P substituting for Sn (3-fold site) in Ge2Si3C3Sn2 (P3m1) (1 in 6) was studied in DFT-PBE, where its energy of substitution equals 0.93 eV.
Within vdW-DF-cx, a S atom occupying a Sb lattice site in CaZn2Sb2 (P-3m1, #164) (1 in 12) (remark: doubtful: it includes the strain energy of another functional's geometry) is found to have an energy of substitution of -0.97 eV.
In substituting for Al in hcp Al (P63/mmc) (1 in 48) was studied in PBE+D3(BJ) (remark: doubtful: it includes the strain energy of another functional's geometry), where its energy of substitution equals 0.89 eV.
Within r2SCAN+D3(BJ), an As atom occupying a S lattice site in NbMoSSe3 (P3m1, #156) (1 in 4) is found to have an energy of substitution of 2.18 eV.
Within DFT (LDA), Cl substituting for Se in ZrSSe (P3m1) (1 in 9) (remark: doubtful: it includes the strain energy of another functional's geometry) is found to have an energy of substitution of -1.10 eV.
Within PET-OMat-S+D3(BJ) (machine-learned potential), a Sb atom occupying a Te lattice site in ordered W0.5Mo0.5Se1.5Te0.5 (P3m1, #156) (1 in 4) is found to have an energy of substitution of 0.69 eV.
A Ge atom occupying an In lattice site (site 2 of 2) in In2GaP3 (P3m1, #156) (1 in 8) was studied in SevenNet-l3i5 (machine-learned potential), where its energy of substitution equals 0.40 eV.
Within PBEsol+D3(BJ), an As atom occupying a Ge lattice site (site 2 of 6) in ordered Si0.5Ge0.5 (P3m1, #156) (1 in 18) (remark: doubtful: it includes the strain energy of another functional's geometry) is found to have an energy of substitution of 0.57 eV.